Computed values

Li3HTeO5 (P-1, #2) by r2SCAN → theoretical energy band gap 3.51 eV
Ag2RhHfO5 (P-1, #2) by r2SCAN → theoretical energy band gap 0.00 eV
ordered Hg0.5Zn0.5As2 (C2, #5) by QSGW → theoretical energy band gap 1.15 eV
GaZrO4 (P21/c) by r2SCAN → theoretical energy band gap 3.44 eV
B2O3 (C2, #5) by HSE06 → theoretical energy band gap 7.62 eV [experiment: B2O3 (α, hexagonal, P3121): band gap = 9.0 eV]
MnC4N6 (Pnnm, #58) by HSE06 → theoretical energy band gap 4.91 eV
Ba2ZnSb2 (Ibam) by HSE06 with spin-orbit coupling → theoretical energy band gap 0.57 eV
InWO3 (I4mm) by r2SCAN → theoretical energy band gap 0.00 eV